- RuTa2O7 (Pmmm): r²SCAN+rVV10 D_calc 7.60 g/cm3, formation energy with respect to competing phases 168 meV atom⁻¹, E_coh 6.73 eV per atom
- Ba2CrRuO6 (P63mc): DFT-r2SCAN D_calc 6.54 g/cm3, formation energy with respect to competing phases -29 meV atom⁻¹, E_coh 5.51 eV per atom
- SrCoN (Cmcm): DFT-r2SCAN D_calc 4.75 g/cm3, formation energy with respect to competing phases 34 meV atom⁻¹, E_coh 4.33 eV per atom
- Sr3LaScN4 (P21/c): DFT-r2SCAN D_calc 4.80 g/cm3, formation energy with respect to competing phases 42 meV atom⁻¹, E_coh 4.77 eV per atom
- Hf5GaAs3 (P63/mcm): DFT-r2SCAN D_calc 12.14 g/cm3, E_coh 5.62 eV per atom, DOS at E_F 0.305 per eV per atom
- Li2CoMn7Fe2W4O24 (P1): r²SCAN+U D_calc 6.35 g/cm3
- Cs4Ca10BrClF22 (Amm2), spin-restricted: DFT-r2SCAN D_calc 3.62 g/cm3, E_coh 5.02 eV per atom
- CaHg2Cl6 (P-31m): DFT-r2SCAN D_calc 4.55 g/cm3, formation energy with respect to competing phases 50 meV atom⁻¹, E_coh 2.59 eV per atom
- AlNbMoO7 (C2/m), no spin: r²SCAN+rVV10 D_calc 4.16 g/cm3, E_coh 6.26 eV per atom
- CaCd3Zn4Al4As4S8 (R3m): DFT-r2SCAN D_calc 4.16 g/cm3, formation energy with respect to competing phases 77 meV atom⁻¹, E_coh 3.40 eV per atom
- Sr2Mg12Sn7 (I4/mmm): DFT-r2SCAN D_calc 3.81 g/cm3, formation energy with respect to competing phases -3 meV atom⁻¹, E_coh 2.60 eV per atom, DOS at E_F 0.01 per eV per atom
- NbF (P21/c): DFT-r2SCAN D_calc 4.98 g/cm3, formation energy with respect to competing phases 95 meV atom⁻¹, E_coh 5.68 eV per atom, DOS at E_F 0.11 per eV per atom